Calculated properties

[r2SCAN+rVV10] C16H17NO6 (space group P-1): DOS effective mass md* of the conduction band = 15 m_0, conduction-band effective DOS at 300 K = 1.4e+21 cm⁻³, spacing of the two lowest CBs = 0.08 eV, effective hole mass = 12 m_0, density-of-states mass md* for holes = 7.8 m_0, NV (300 K) = 5.4e+20 cm⁻³
[r2SCAN meta-GGA] RbTi2OSe2 (space group P4/mmm): enthalpy of formation = -1.95 eV per atom